Crystal; Space group; System; Method; Result
tetragonal CoTa8(110) surface; I4/mmm, no. 139; 20.3-Å-thick slab; DFT-r2SCAN; WF 4.86 eV
trigonal Zr2N2Te; P-3m1, no. 164; hafnium-for-zirconium substitution (HfZr), 1/12 substitution; HISS; DOS near EF (about ±0.4 eV) 0.062 states/eV per atom
orthorhombic Pd2Se3(010) surface; Pbcn, no. 60; 13.0-Å-thick slab; DFT-r2SCAN; E_surf 0.61 J m-2
monoclinic CoSBr; C2/m, no. 12; -; r2SCAN+rVV10; average interlayer distance d 5.802 Å